tetragonal ordered Ga₂SiSe₀.₅S₀.₅ (No. 82) was studied in HSE06, where its bulk modulus equals 67 GPa.
Within PBEsol, tetragonal intermetallic V₂Ir₃Zn (No. 123) is found to have a bulk modulus of 264 GPa.